{"formula": "La4BiSb2", "sg": "I-42d", "xc": "r2SCAN+rVV10", "E_form [eV per atom]": -1.3}
{"formula": "YCuP", "sg": "P6̄m2", "xc": "r2SCAN", "E_form [eV per atom]": -1.1}
{"formula": "Ba₁₂MgAu₆", "sg": "Im3̄", "xc": "r2SCAN", "E_form [eV per atom]": -0.5}
{"formula": "Ca2PdPtH6", "sg": "Fm-3m", "xc": "r2SCAN", "E_form [eV per atom]": -0.6}
{"formula": "ScGaAl", "sg": "Immm", "xc": "r2SCAN", "E_form [eV per atom]": -0.6}
{"formula": "WRh₄Zn₃", "sg": "P4/mmm", "xc": "r2SCAN", "E_form [eV per atom]": -0.4}
{"formula": "CaAu4Al8Si", "sg": "I4/mmm", "xc": "r2SCAN", "E_form [eV per atom]": -0.5}
{"formula": "Sc₅Al₄", "sg": "C2/m", "xc": "r2SCAN", "E_form [eV per atom]": -0.3}
{"formula": "RaZr(PO4)2", "sg": "C2/m", "xc": "r2SCAN", "E_form [eV per atom]": -3.1}
{"formula": "Bi", "sg": "Cmmm", "xc": "r2SCAN+rVV10", "E_form [eV per atom]": 0.1}
{"formula": "CuReO₃F₂", "sg": "P2₁/m", "xc": "r2SCAN", "E_form [eV per atom]": -1.8}
{"formula": "SnCl2F2", "sg": "P-1", "xc": "r2SCAN+rVV10", "E_form [eV per atom]": -1.9}